DFT results

- Ba2S2Te2Ti [No. 139]: PBEsol ΔHf -1.6 eV per atom